{"compound": "tetragonal As2CaHg2", "space_group": "I4/mmm", "method": "PET-OMat-S (machine-learned potential)", "enthalpy of formation [eV/atom]": -0.28}
{"compound": "ZrW3O8", "space_group": "P-4m2", "method": "PBE", "enthalpy of formation [eV/atom]": -2.10}